Calculated properties

Compound	Case	Method	Remark	Result
gaseous Ir(SiH3)	name: (silyl)iridium	ωB97M-V//ωB97X-D3(BJ)	-	Ir 6s share of the extra electron's orbital in the relaxed anion 50 %; Ir 5d share of the extra electron's orbital in the relaxed anion 43 %; root-mean-square radius of the extra electron's orbital in the relaxed anion 1.7 Å
clean W(110)	surface W atom (bonded to H and 10 W; level with the adsorbate-free surface's top heavy atom; one of 6 alike) beside reacted GeH4 (split into GeH (on W) and 3 × H (on W)), θ = 0.88 nm⁻²	r²SCAN+rVV10	other products may be lower	bond length W-H 2.04 Å; shortest bond length W-W 2.69 Å; longest bond length W-W 3.16 Å